Simulation summary

Sc<sub>3</sub>As<sub>2</sub>S in Immm, -1% biaxial strain in the (100) plane
functional: DFT-PBEsol
remark: doubtful: the average over energy may be far from the value at the Fermi level itself, and can even change the other way
electronic density of states near the Fermi level (within about 0.2 eV): 0.291 states/eV per atom

BeZn<sub>3</sub>TeS<sub>3</sub> in R3m
functional: GAM
bulk modulus B: 58 GPa

Co<sub>2</sub>HfSi<sub>2</sub> in I4/mmm, +1.2% shear strain between [100] and [001]
functional: DFT-PBEsol
wavenumber of the lowest-lying optical phonon at the Brillouin zone centre (negative if imaginary): 140.2 cm⁻¹

Nb<sub>4</sub>N<sub>5</sub> in I4/m, +1.5% uniaxial strain along [100]
functional: DFT (LDA)
electronic density of states near the Fermi level (within about 0.2 eV): 0.232 states/eV per atom

ordered PtSe<sub>0.75</sub>S<sub>1.25</sub> in P3m1
functional: optB88-vdW
formation enthalpy: -0.47 eV atom⁻¹

ordered Cd<sub>0.625</sub>Hg<sub>0.375</sub>S in P3m1
functional: r²SCAN50
computed electronic band gap: 3.67 eV

Au<sub>2</sub>ZnSiSe<sub>2</sub>S<sub>2</sub> in C2
functional: optPBE-vdW
electron band mass: 0.24 m_0

SiSe2 in I-42d
functional: PET-MAD-S 1.6 (machine-learned potential)
lattice thermal conductivity at 300 K, averaged over x, y and z: 6.551 W/(m·K)
lattice thermal conductivity perpendicular to the c axis at 300 K: 5.975 W/(m·K)
lattice contribution to the c-axis thermal conductivity at 300 K: 7.702 W/(m·K)
lattice thermal conductivity (κ<sub>xx</sub> + κ<sub>yy</sub> + κ<sub>zz</sub>)/3 at 300 K with one isotope per element: 6.875 W/(m·K)

Ga<sub>2</sub>AlAsS<sub>3</sub> in Cm
functional: DFT-r2SCAN
hole effective mass (harmonic mean over directions): 0.556 m_0
highest Gamma-point phonon wavenumber of the calculated cell: 503.0 cm⁻¹

RbKAlF<sub>5</sub> in Pmmm, +4.5% shear strain between [010] and [100]
functional: DFT-r2SCAN
⟨d<sub>NN</sub>⟩: 2.054 Å
minimum first-shell coordination distance d<sub>min</sub> of Al: 1.788 Å
longest Al–neighbour distance in the first coordination sphere: 1.860 Å

Fe5S4 in I4/m
functional: r²SCAN+rVV10
magnetic moment: 1.86 μB per atom

Nb<sub>5</sub>TiCN<sub>5</sub> in P3m1
functional: PET-OMat-S (machine-learned potential)
c<sub>44</sub>: 164.3 GPa
Poisson's ratio ν<sub>H</sub> in the Hill approximation: 0.235
polycrystalline P-wave velocity: 8.527 km/s
polycrystalline transverse sound velocity: 5.017 km/s
Debye temperature from elastic constants: 743.8 K